DFT results

We ran PBEsol on a MgO/ZnO superlattice (rock salt, (111) orientation) (period of 1 + 1 cation planes, relaxed to zero stress) (remark: not checked against measurements) and found that its energy ΔE relative to a phase-separated mixture of 0.5 MgO (B1) and 0.5 ZnO (B4) is 105.5 meV per formula unit.